Calculated properties

Compound  Space group  Method  Bulk modulus [GPa]  expt.
Cu2Al2S2TeSe  P1  SevenNet-0 (machine-learned potential)  64  -
Al4P3As  P3m1  GFN1-xTB (tight binding)  69  -
Ti4ZnC2S  P-6m2, no. 187  PBEsol  153  -
K2BeO2  I4/mmm  MACE-MPA-0 (machine-learned potential)  31  -
V3Co4Zn  R-3m, no. 166  PBEsol  222  -
W3Rh5  Amm2  HSE06  326  -
ScZr2Al  I-4m2, no. 119  PET-OMAD-S (machine-learned potential)  82  -
VMnIn  I4mm, no. 107  HSE06  170  -
ScV2N2  Immm, no. 71  PBEsol  206  -
Lu2InBiO6  R3, no. 146  PBEsol  146  -
RbI  F-43m, no. 216  PBEsol  7  RbI (rock-salt, Fm-3m): bulk modulus = 11.1 GPa
Ta2VFeCo2  C2/m  HSE06  262  -
Ba2CN2Br2  C2/m  PET-MAD-S 1.6+D3(BJ) (machine-learned potential)  36  -
SnSi5  I-4m2, no. 119  PET-OMAD-S (machine-learned potential)  76  -
Cu2ZnHfSe4  I-4, no. 82  PBEsol  70  -
ZrNi2Sn  P63/mmc, no. 194  PBEsol  162  -